According to G0W0@ωB97X-D3(BJ)//ωB97X-D3(BJ), gaseous GaCl2(hfac) (name: dichloro(hexafluoroacetylacetonato)gallium) (remark: not checked against measurements) has an IE of occupied level 2, numbered from the top with degenerate levels merged of 11.9 eV, an IE of occupied level 3, numbered from the top with degenerate levels merged of 12.1 eV, an IE of occupied level 4, numbered from the top with degenerate levels merged of 12.2 eV, an IE of occupied level 5, numbered from the top with degenerate levels merged of 12.6 eV, an IE of occupied level 6, numbered from the top with degenerate levels merged of 13.3 eV and an IE of occupied level 7, numbered from the top with degenerate levels merged of 13.7 eV.

According to ωB97M-V//r2SCAN+rVV10, the etch reaction HfF4(s) + 4 CH3SH(g) → Hf(SCH3)4(g) + 4 HF(g) of HfF<sub>4</sub> bulk (space group C2/c) (remark: only r2SCAN+rVV10 has a lab check's verdict) has an overall reaction energy per atom removed of 6.48 eV.

At the RPBE on rescaled rev-vdW-DF2 geometries level, subsurface interstitial P under the Ir(100) surface (1.7 P atoms/nm², most stable site 2.15 to 4.3 Å deep) (remark: the same calculation in rev-vdW-DF2 missed its lab check on pure metals; the real surface reconstructs, unlike this one; a host atom moved far off its site) shows a solution energy of phosphorus with respect to gaseous PH<sub>3</sub> less 3/2 H<sub>2</sub> (exothermic negative) of 1.69 eV.

According to PBEsol ΔSCF on r2SCAN+rVV10 geometries, a Cl atom (bonded to Hf of the surface) of the adsorbed product of the step TiCl3* → TiCl2* + Cl* (earlier: TiCl4 dissociates at its bond to Cl) on bare (-111) surface of monoclinic HfO<sub>2</sub> (surface coverage 0.76 nm⁻²) (remark: not checked against measurements; the product may have lower forms) has a Cl 2p3/2 XPS chemical shift referenced to the Cl atom bonded to Ti in the free TiCl<sub>4</sub> molecule of -2.62 eV.

According to rev-vdW-DF2//r2SCAN+rVV10, SF<sub>6</sub> bound to hydroxylated bixbyite-phase Y<sub>2</sub>O<sub>3</sub>(111), areal density of bridging OH 3.1/nm² (molecular adsorption, coverage 0.52 nm⁻²) (remark: not checked against measurements; at best metastable, as a reacted form is lower in r2SCAN+rVV10) has an E<sub>ads</sub> (negative for stable adsorption) of -0.31 eV.

According to r2SCAN ΔSCF, an O atom (of a hydroxyl; neighbours Ga at 1.83 Å (which has 4 O), In at 2.16 Å (6 O), In at 2.26 Å (7 O); H at 1.110 Å; 1.11 Å from the defect) at interstitial H (charge +1; as a hydroxyl; nearest metals Ga at 2.4 Å, Ga at 2.5 Å, In at 2.6 Å, In at 2.6 Å and In at 2.7 Å) in amorphous oxide of In and Ga in the atomic ratio 1:1 (remark: a learned potential made the glass; without the cell's charged background, about 0.2 eV higher per unit of positive charge) has an E<sub>B</sub>(O 1s) − ⟨E<sub>B</sub>(O 1s, defect-free film)⟩ of 0.79 eV.

At the harmonic transition-state theory on optB88-vdW//rev-vdW-DF2 level, the reaction Ru(dmbd)(CO)3* → Ru(CO)3* + dmbd* on Al-terminated RuAl(100) precovered with 16.1 H per nm² (1.61 nm² cell, dmbd: 2,3-dimethylbutadiene) (remark: the same calculation in rev-vdW-DF2 missed its lab check on clean surfaces' barriers; DFT didn't follow the whole path; may be too fast, as any rise to the separated fragments isn't counted) shows a log10(k<sub>f</sub>/s⁻¹) at 200 °C of 10.0, a log10(k<sub>f</sub>/s⁻¹) at 300 °C of 10.4, a log10(k<sub>f</sub>/s⁻¹) at 400 °C of 10.8 and a log10(reaction probability per collision from the gas) at 300 °C, site blocking by the layer ignored of 0.0.

At the RPBE level, N diffusion along the coincidence interface of Mo(110) with TiN(001) (12:10 surface unit cells, twist angle 26.2°, in-plane strain in TiN of -1.9% and -4.1%) (remark: the same calculation in r2SCAN missed its lab check; an idealized interface) shows a relative stability of substitutional N (energy above the lowest-energy N state there) of 1.00 eV and an excess energy of N on an interstitial site over the most favorable N configuration there of 0.00 eV.

According to PBE0-D3(BJ)/SMD//B3LYP-D4, Si-C bond breaking by HF in the water-solvated Si(OH)<sub>3</sub>-CH<sub>3</sub> cluster model of a low-permittivity organosilicate (extra explicit waters: 4, etchant: 1 M, mechanism: associative) (remark: this method missed its lab check; the change with temperature is unreliable) has a base-10 logarithm of the per-bond Eyring rate in s⁻¹ at 80 °C and an etchant concentration of 1 mol L⁻¹ of -13.4.

According to HSE06 ΔSCF on r2SCAN+rVV10 geometries, a Cl atom (in Cl2HSi; bonded to Si; Cl-Si 2.03 Å) of reacted SiHCl3 (split into Cl2HSi (on O) and Cl (on Zn)) on fluorinated wurtzite ZnO(10-10), with 11.9 F per nm² (coverage 0.75 per nm²) (remark: not checked against measurements; the surface is metastable, as it has a lower form; other products may be lower) has a Cl 2p3/2 XPS chemical shift referenced to the Cl atom bonded to Si in the free SiHCl<sub>3</sub> molecule of 0.23 eV.

At the r2SCAN meta-GGA level, a Si dangling bond (backed by three O) with As in place of the Si near the interface of SiO2 on Si0.75Ge0.25(001) strained to Si (3.6 Å into the a-SiO<sub>2</sub> from interface 2) (remark: one site in one model; not checked against measurements) shows a passivation reaction energy (negative if exothermic) exchanging atoms with grey As and Si (Fermi level at mid-gap of Si0.75Ge0.25) of 1.96 eV.

At the ωB97M-V//ωB97X-D3(BJ) level, the gas-phase dissociative electron attachment e⁻ + Co(CO)2(NO)(SMe2) → Co(CO)2(SMe2) + NO⁻ (remark: not checked against measurements; spin-contaminated) shows a thermodynamic energy threshold E<sub>thr</sub> at 0 K of 1.58 eV.